Simulation summary

Zr2Ti2PbGa (I4mm); vdW-DF-C09; density of states N(E) averaged over approximately EF ± 0.2 eV 1.151 states/eV per atom; spin polarisation near the Fermi level -4.27 %; maximum local spin moment 0.516 Bohr magnetons
Nb2S (P4/nmm), +3% [110] uniaxial strain; DFT (LDA); density of states N(E) averaged over approximately EF ± 0.2 eV 0.661 states/eV per atom; total energy per atom referenced to zero strain 11.23 meV atom⁻¹; stress along the uniaxial loading direction (positive for tension) 7.300 GPa
Zr2Co (I4/mmm); hybrid DFT (HSE06); density of states N(E) averaged over approximately EF ± 0.2 eV 0.522 states/eV per atom; spin polarisation near the Fermi level -13.63 %; GH 64.40 GPa; E_VRH 161.8 GPa; C11 204.2 GPa; C12 59.30 GPa
Ga2AlBSb4 (P3m1); DFT (LDA); density of states N(E) averaged over approximately EF ± 0.2 eV 0.046 states/eV per atom